Calculated properties

## La3Cu2Sn2 (Immm), (100) slab, 10.9 Å thick
r²SCAN results
work function: 3.46 eV

## Fe5CoNi4 (P4/m), (101) surface, 8.9 Å film
r²SCAN+rVV10 results
work function: 4.17 eV

## Pd4Ag (Immm), (110) surface, 9.0 Å film
GGA-PBEsol results
work function: 5.27 eV

## Sc2Hf3N4 (P-3m1), (10-11) surface, 10.8 Å film
GGA-PBEsol results
work function: 3.49 eV

## ScGeTe3 (P2_1/m), 2D sheet, 1-layer-thick film
TM results
work function: 5.28 eV

## Pt2Se3Te (P21/m), sheet, 3 layers
MS-B86bl results
work function: 4.69 eV

## Y5PtAu4 (P4/mmm), (101) surface, 10.4 Å film
r²SCAN results
work function: 3.57 eV

## Co2PtNiAl2 (P4mm), (110) slab, 3.9 Å thick
vdW-DF2 results
remark: doubtful
work function: 4.99 eV

## Ti2Ta2C3 (C2/m), (001) surface, 5.2 Å film
HSE results
work function: 3.33 eV

## Fe2Co2Ge, film, in (0001) orientation,, ≈12-Å-thick layer with the outermost Fe substituted by Ni, indices in the ordered crystal's lattice basis
r²SCAN results
work function: 4.21 eV

## CrMoCN (P3m1), (11-20) slab, 4.2 Å thick
BEEF-vdW results
work function: 4.43 eV

## Mg3Zn2 (Immm), (100) slab, 8.8 Å thick
r²SCAN results
work function: 4.05 eV

## Nb2Mo3Se10, W(Nb) (site 2 of 2) in a sheet, 1 out of 4
GGA-PBEsol results
work function: 5.40 eV

## Au3InGaSb, (100) film, about 8 Å thick (on the ordered crystal's own axes), with Al for the outermost In
r²SCAN results
work function: 4.35 eV

## PtZn3 (I4/mmm), (100) slab, 5.7 Å thick
AM05 results
work function: 3.68 eV

## Zr3TaSe7Te (Cm), 2D sheet, 1-layer-thick film
r²SCAN+rVV10 results
work function: 5.09 eV

## HfZr2Ag (P4/mmm), (110) surface, 11.1 Å film
vdW-DF-cx results
work function: 3.93 eV

## AgCu6 (Immm), (110) slab, 4.2 Å thick
r²SCAN results
work function: 4.69 eV

## Au3Ag3Al2 (P-62m), (10-10) slab, 6.3 Å thick
GGA-PBEsol results
remark: doubtful
work function: 4.66 eV

## Pu (Fddd), (010) slab, 9.7 Å thick
HSE results
work function: 3.09 eV

## Nb2Mo3 (R-3m), (11-20) slab, 9.0 Å thick
r²SCAN+rVV10 results
work function: 4.53 eV

## Rh2Pd13 (P-1), (010) slab, 11.6 Å thick
HSE results
work function: 4.84 eV

## Y3CuAl3Si2 (P-62m), (10-10) slab, 5.9 Å thick
DFT-LDA results
work function: 3.32 eV

## SrMg4 (I4/m), (001) slab, 10.6 Å thick
r²SCAN results
work function: 3.34 eV

## AuAsTe, film, in (010) orientation,, ≈8-Å-thick layer with the outermost As substituted by Sb, indices in the ordered crystal's lattice basis
DFT-LDA results
work function: 4.55 eV

## MgSc3In2 (P4/mmm), (110) surface, 7.5 Å film
r²SCAN+rVV10 results
work function: 4.08 eV

## Ti2CuAl4 (R3m), (11-20) slab, 5.6 Å thick
HSE results
work function: 3.86 eV

## MoCoNi2Si5 (I-4m2), (100) surface, 3.8 Å film
r²SCAN results
work function: 4.54 eV

## PbSnSe2 (R-3m), (11-20) slab, 10.6 Å thick
optB88-vdW results
remark: doubtful
work function: 4.32 eV

## ZrTi4 (I4/m), (100) slab, 13.1 Å thick
GGA-PBEsol results
work function: 3.63 eV

## FePd2Cu (P4/mmm), (110) slab, 3.8 Å thick
optPBE-vdW results
work function: 4.98 eV

## MgLa2Cu2 (P4/mbm), (101) slab, 5.2 Å thick
vdW-DF-C09 results
work function: 2.02 eV